First-principles data

V_Si near the SiO₂/4H-SiC(11̄00) interface, 4H-SiC side of interface 2, depth 2.1 Å, site with 4 C neighbors
functional: HISS
remark: one site in one model; shallow levels aren't counted; the defect moves or rebonds away from this site; includes a wider rearrangement of the stack
stable charge state q at EF = EV (4H-SiC): 2 e
q(EF = EC), 4H-SiC: -3 e